[MS2] disilver fluoride(10-10) slab (No. 164), 5.0 Å thick layer: E_vac − EF = 5.81 eV